We ran r2SCAN+SOC on orthorhombic HfV2P in Cmcm and found that its density of states within about 0.2 eV of the Fermi level is 0.454 states/eV per atom.
When the (100) surface of BaAu2Sn2 in P4/nmm (7.1 Å film) is calculated with r²SCAN, the surface energy is 0.70 J/m2.
When the v_Ga[0] defect in cubic IrPdCuGa in F-43m (32-atom supercell, elemental reference states) is calculated with r2SCAN+D3(BJ), the formation energy is 3.75 eV.
We ran WC on orthorhombic CsRbCaH4 in Cmcm and found that its calculated band gap is 2.99 eV.
When a neutral Ti vacancy (site 2 of 3) in Ti10Si7 in P-31m (34-atom cell) is calculated with PBEsol, the density of states within about 0.4 eV of the Fermi level is 0.749 states/eV per atom.
We ran r2SCAN+SOC on the Bi_Sb defect in monoclinic BaSbAs2 in C2/m (sublattice concentration 1/8) (remark: doubtful: it includes the strain energy of another functional's geometry) and found that its substitution energy is 0.35 eV.
We ran PET-MAD-S 1.6 (machine-learned potential) on tetragonal Li2BaSiTe4 in I-42m and found that its lowest optical phonon at the zone centre (negative if imaginary) is 47.06 cm⁻¹.
We ran PBEsol on Se substituting for Te (next to 4 Ba and 2 Ca) in Ba3CaTe4 in P2/c (6.25% Se) and found that its calculated widest gap near the Fermi level is 1.419 eV and its calculated gap between filled and empty levels is 1.419 eV.
When the Sn_Si defect (site 1 of 3) in beta′-Mg9Si5 (sublattice concentration 1/10) is calculated with PBEsol, the density of states within about 0.4 eV of the Fermi level is 0.147 states/eV per atom.
When a (100)-oriented surface of tetragonal Hf2NiZnN in P4/nmm (d_slab = 6.8 Å) is calculated with r²SCAN, the work function is 3.76 eV.
When hexagonal Y2LuScO6 in P-6m2 is calculated with HSE06, the volume is 14.1 Å³/atom.
We ran HSE06 on monoclinic Mg2Cu2HfSiO8 in C2/m (remark: doubtful: it includes the strain energy of another functional's geometry) and found that its energy of mixing from MgCuHfO4 and MgCuSiO4 in the Imma structure is 40.03 meV/atom.